Computed values

[r2SCAN meta-GGA] InGa2P2As (space group I-4m2), +1.2% equibiaxial strain in (001): volume = 23.1 Å³ per atom
[vdW-DF-cx] Ag4Al3 (space group Immm), -2% equibiaxial strain in (001): density of states within about 0.2 eV of the Fermi level = 0.249 states/eV per atom
[DFT (PBEsol)] Zr3Ir6Fe2Co (space group C2/m): density of states within about 0.4 eV of the Fermi level = 0.984 states/eV per atom, spin polarisation near the Fermi level = -22.98 %, largest spin moment on one atom = 2.013 μB
[rev-vdW-DF2] Mg6Ga2N (space group Fm-3m): density of states within about 0.2 eV of the Fermi level = 0.438 states/eV per atom
[DFT (PBEsol)] B19 WIr, -2.25% equibiaxial strain in (010): lowest optical phonon at the zone centre (negative if imaginary) = 110.9 cm⁻¹
[HSEsol] Ba4LiZn3Ge4 (space group I-42m): calculated band gap = 0.00 eV
[TPSS] TaMo5 (space group P-3m1): density of states within about 0.2 eV of the Fermi level = 0.533 states/eV per atom
[HISS] SrLa2Te2F4 (space group I4/mmm): volume = 21.1 Å³ per atom